| Compound | Symmetry | System | Method | Remark | O 1s BE shift referenced to the mean over O sites in the pristine host [eV] |
|---|---|---|---|---|---|
| InGaZnO4 | P2/m | Al on Ga's site next to interstitial O, Ga and Zn ordered in rows, charge -2, atom: O with 1 Ga at 1.87 Å, 3 Zn at 1.98 to 2.15 Å and 1 O at 2.42 Å, part of the defect | PBEsol ΔSCF on r²SCAN geometries | such values missed their lab check | -1.98 |